First-principles data

* Tl3Mg (Pm-3m): DFT-r2SCAN net magnetic moment μ 0.00 μB/atom
* WCr2RuRh6 (Amm2): DFT-r2SCAN net magnetic moment μ 0.00 μB/atom
* Cs2LaReO6 (Fm-3m): DFT-r2SCAN net magnetic moment μ 0.00 μB/atom
* CrV2H6 (Immm): DFT-r2SCAN net magnetic moment μ 0.00 μB/atom
* HgIBr (Cm): r2SCAN+D4 net magnetic moment μ 0.00 μB/atom
* NaOH·3H2O (Pc): r2SCAN+rVV10 net magnetic moment μ 0.00 μB/atom
* Ag4K2Se3 (C2/m): DFT-r2SCAN net magnetic moment μ 0.00 μB/atom
* NiSrSi2O6 (I4/m): r2SCAN+U net magnetic moment μ 0.00 μB/atom